Calculated properties

Task: estimate the HSE06 result for a (101) surface slab of Ba-Pt-Al compound BaPt4Al4 (film thickness ~8 Å, plane indexed on the ordered lattice, Ga replacing the outermost Al atoms).
Answer: calculated electronic band gap 0.00 eV

Q: What does BEEF-vdW give for a (100) film of BaInP (about 8 Å thick (on the ordered crystal's own axes), with Ca for the outermost Ba) (remark: doubtful)?
A: The work function Φ is 4.14 eV.

Q: What does GGA-PBEsol give for a phosphorus substitutional on carbon (site 1 of 2) in hexagonal Ti4C3Sb (P63/mmc, No. 194) (16.7% P substitution)?
A: The electronic density of states near the Fermi level (within about 0.4 eV) is 0.436 states/eV per atom.

Task: estimate the PBE0-1/3 result for an aluminum substitutional on zinc in monoclinic lutetium zinc oxide (Lu2ZnO4) (C2/m, No. 12) (1 of 4 replaced) (remark: doubtful).
Answer: calculated largest energy gap near the Fermi level 2.408 eV

Q: What does GGA-PBEsol give for Te substituting for Cl (site 1 of 2) in Ag2PbSnCl6 (R3) (1 in 24)?
A: The calculated largest energy gap near the Fermi level is 1.618 eV and the calculated HOMO-LUMO energy gap ΔE_HL is 0.000 eV.

Task: estimate the rVV10 result for SnGe3Pb5C (R3m).
Answer: calculated electronic band gap 0.00 eV

Task: estimate the GGA-PBEsol result for a neutral vacant indium site (site 2 of 2) in orthorhombic Au-Ag-In compound Au12AgIn3 (Amm2, No. 38) (supercell of 32 atoms).
Answer: electronic density of states near the Fermi level (within about 0.4 eV) 0.313 states/eV per atom

Q: What does r2SCAN+SOC give for a (100) slab of tetragonal lanthanum copper phosphide (LaCu2P2) (P4/nmm, No. 129) (8.4 Å thick film)?
A: The electronic density of states near the Fermi level (within about 0.2 eV) is 0.200 states/eV per atom.